monoclinic LaY7Ni4F32 (space group Cm)
functional: r2SCAN+U
density: 4.61 g/cm³
energy above competing phases: 54 meV/atom

Cu2CdSiS4 (space group Pmn21), interstitial Na
functional: r2SCAN, against HSE06's band edges
defect's donor level, below the conduction-band bottom: 0.25 eV
defect's deepest level, from the nearer band edge: 0.25 eV

triclinic PdAl7Ru8O32 (space group P-1)
functional: DFT-r2SCAN
largest atomic moment: 1.41 μB
magnetisation: 0.00 T
lead of parallel spins over the best other order: -138 meV per magnetic atom

monoclinic Tl2Cu2Zr3S8 (space group C2/m)
functional: DFT-r2SCAN
density: 5.21 g/cm³
energy above competing phases: -7 meV/atom
cohesive energy: 4.82 eV/atom

orthorhombic Hf5Ge4 (space group Pnma)
functional: DFT-r2SCAN
shear modulus: 80 GPa
Young's modulus: 200 GPa

monoclinic Gd7YNb8O32 (space group C2)
functional: DFT-r2SCAN
remark: the magnetic order is undecided
largest atomic moment: 6.88 μB
magnetisation: 0.13 T
lead of parallel spins over the best other order: -1 meV per magnetic atom

monoclinic Hg3TeS2 (space group C2), neutral Hg vacancy defect (VHg), Hg-rich
functional: r2SCAN+rVV10
defect formation energy: 1.68 eV

orthorhombic ZnGa2GeN4 (space group Pmn21)
functional: r2SCAN+rVV10
density: 6.14 g/cm³
energy above competing phases: -2 meV/atom
cohesive energy: 4.43 eV/atom

tetragonal Cd4Te3Se (space group I-42m)
functional: DFT-HSE06
computed band gap: 1.43 eV

triclinic Mn4Al11(001) surface (space group P-1)
functional: DFT-r2SCAN
surface energy: 1.36 J/m²

Pt3Cd2 (space group P4/m)
functional: DFT-r2SCAN
energy of formation: -0.32 eV per atom

monoclinic CdZn2Te3 (space group Cc)
functional: r2SCAN+rVV10
share of the equilibrium shape on its main form of face: 33 %
sphericity of the equilibrium shape: 0.90

orthorhombic LiHf4N5 (space group Immm)
functional: DFT-r2SCAN
net moment: 0.00 μB per atom

CaGeO3 wollastonite (space group P-1)
functional: DFT-HSE06
computed least direct gap: 5.55 eV
computed band gap with spin-orbit coupling: 5.42 eV

orthorhombic Ca5Sn2As6 (space group Pbam), start: r²SCAN
functional: GW (G0W0 from r2SCAN)
computed band gap: 1.01 eV

CsCu3S2 (space group C2/m), (40-1) surface
functional: DFT-r2SCAN
surface energy: 0.34 J/m²